Computed values

In2O3 (Pbcn), (100) surface, 11.9 Å film
functional: vdW-DF-C09
calculated direct band gap: 0.989 eV
lab value: bulk In2O3 (cubic bixbyite, Ia-3): optical gap = 3.75 eV

tetragonal CaWO4(001) slab, 11.5 Å film
functional: DFT-PBE
ionization energy: 7.59 eV

layered perovskite KLaTiO4(100) slab, 7.6 Å film
functional: MACE-MPA-0+D3(BJ) (machine-learned potential)
γ_surf: 1.06 J/m²

SnSi3(100) slab (Pmma), 4.0 Å film, hydrogen-capped
functional: PET-MAD-S 1.6 (machine-learned potential)
surface energy referenced to the bulk and molecular H2: 0.269 J/m²